When interstitial hydrogen near the interfaces of a HfO$_2$/SiO$_2$ bilayer dielectric on Si(110) (1.8 Å into the amorphous SiO2 from interface 1, the upper (110) face of Si against SiO2, bonded to 1 O at charge +1, bonded to 1 Hf + 1 Si at charge -1) is calculated with HSE06 (remark: one site in one model; one charge is only metastable; the H stays a proton, with its electrons on the stack's own atoms; this method missed its lab check; includes rebonding), the optical (vertical) transition level ε$_{opt}$(0→+1) above the valence band edge of Si is 0.14 eV, the ionic relaxation energy in charge state +1 after a vertical transition from charge state 0 is 1.18 eV and the offset ΔQ of the potential energy minima in the configuration coordinate diagram, +1/0 is 9.1 amu^½ Å.

We ran r2SCAN+rVV10 on Y-doped wurtzite AlN with Y on 33.3% of cation sites (film orientation (0001), -1% biaxial strain, single quasi-random Al$_{32}$Y$_{16}$N$_{48}$ supercell, lowest unconstrained path located for switching 48 formula units) and found that its saddle-point volume per cation site is 25.48 Å3, its c/a ratio at the transition state is 1.619 and its calculated E$_g$ (at the transition state) is 2.93 eV.

We ran PBEsol on the band of the antisymmetric C-H stretch of CH3 bonded to N (the lower in wavenumber of 2 such; 6 modes per cell) at the reacting site after the step O-H* + HfCp(NMe2)3 → O-Hf(NMe2)3* + CpH on (101)-oriented alpha-cristobalite SiO$_2$ with 4.9 Q3 Si-OH surface sites per nm² (simulation cell of 1.6 nm²) (remark: such values missed their lab check in r2SCAN+rVV10; the product may have lower forms) and found that its intensity-weighted band centre (harmonic) is 2914 1/cm.

When the product complex of the gas-phase abstraction Ru(EtCp)2 + F → Ru(cyclo[C(CH2CH2)CHCHCHCH])(EtCp) + HF (S = 1/2) is calculated with PW6B95-D3(BJ)//ωB97X-D3(BJ) (remark: not checked against measurements), the enthalpy relative to the separated reactants at 298 K is -170.4 kJ/mol.

We ran HSE06 on r2SCAN geometries on an O atom (bonded to 2 In and 1 Ga; 3.83 Å from the defect) at an O vacancy (charge +2; the missing O was bonded to 1 In and 2 Ga; nearest metals Ga at 2.2 Å, Ga at 2.4 Å, Ga at 2.8 Å, Ga at 2.8 Å and In at 2.9 Å) in amorphous indium gallium oxide with an atomic In:Ga ratio of 1:5 (remark: such values missed their lab check; a learned potential made the glass) and found that its electric quadrupole coupling constant C_Q of the O-17 nucleus is 5.43 MHz.

When Ag/Mo(110) (single adatom, 3% biaxial compression) is calculated with transition-state theory on r2SCAN+rVV10 (remark: not checked against measurements), the hopping rate per path in the easiest direction at 25 °C is 8.2e+08 s⁻¹, the hopping rate per path in the easiest direction at 100 °C is 3.2e+09 s⁻¹, the hopping rate per path in the easiest direction at 250 °C is 1.5e+10 s⁻¹ and the hopping rate per path in the easiest direction at 400 °C is 3.7e+10 s⁻¹.

We ran ωB97X-D3(BJ) on the TS of the protolysis Al(CH$_3$)$_2$Cl(g) + CH$_3$CH(CH$_3$)OH(g) → Al(CH$_3$CH(CH$_3$)O)(CH$_3$)Cl(g) + CH$_4$(g) (singlet pathway) and found that its magnitude of ν$_{imag}$ is 1364 1/cm, its d(Al–H) of the additional bond between the reactants is 1.79 Å, its Al-H MBO (additional reactant–reactant bond) is 0.15 and its Hirshfeld fragment charge (first reactant) is -0.05 e.

When a Zn atom (bonded to 3 O; to 4 O without the defect; 2.43 Å from the defect) at interstitial H (charge -1; as a hydroxyl; nearest metals Zn at 2.4 Å, In at 2.5 Å, Zn at 2.7 Å, In at 2.8 Å and In at 3.0 Å) in amorphous In-Ga-Zn oxide (In:Ga:Zn = 4:1:1) is calculated with LAK on r2SCAN geometries (remark: such values missed their lab check; a learned potential made the glass; it may ionize in a larger cell; metals trap two of the electrons, and in HSE06 such forms are almost never as stable as charge +1), the ⁶⁷Zn quadrupolar coupling constant C_Q is 18.7 MHz.

When the reaction N-H* + W(NtBu)2(NMe2)2 → N-W(NtBu)(NHtBu)(NMe2)2* (addition across a double bond) on β-Si3N4(0001) with 6.0 NH2 and 6.0 NH per nm² (1.50 nm² cell) is calculated with r2SCAN+rVV10, the TS bond length of the new H-N bond is 1.28 Å, the TS bond length of the new W-N bond is 2.38 Å, the TS bond length of the scissile N-H bond is 1.33 Å and the lower bound on the imaginary frequency of the transition state is 1447 1/cm.

When Zn on Ge's site in GeSi3 (P-4m2) (an ordered alloy) is calculated with DD-RSH-CAM (remark: may be too deep; a charge may not be stable; this method missed its lab check), the (−/2−) double acceptor level below the conduction band is 0.22 eV.

We ran a mean-field microkinetic model on optB88-vdW//rev-vdW-DF2 (worse than guessing on published processes) on thermal ALD of Rh on Rh(211) from Rh(EtCp)(cod), then H2O (doses: 10 Pa for 2 s then 100 Pa for 10 s, with 5 s purges, cod: 1,5-cyclooctadiene) (remark: this model missed its lab check; every site acts as a step edge in the model; the precursor already loosens a ligand as it lands; the model has no sink for the precursor's carbon, so any that stays limits growth) and found that its lowest deposition temperature within the ALD window, scanned from 50 to 400 °C is 225 °C.

We ran PBEsol on the band of the Si-O stretch of O bonded to three Hf and Si (mixed with the bend of OH bonded to two Hf; 2 modes per cell) at the reacting site after the step O-H* + Si2Cl6 → O-Si(SiCl3)Cl2* + HCl (SiCl3 = trichlorosilyl) on hydroxyl-terminated monoclinic HfO$_2$(-111) with 2.3 terminal and 2.3 bridged OH per nm² (simulation cell of 1.3 nm²) (remark: such values missed their lab check in r2SCAN+rVV10; the product may have lower forms) and found that its intensity-weighted band centre (harmonic) is 699 1/cm.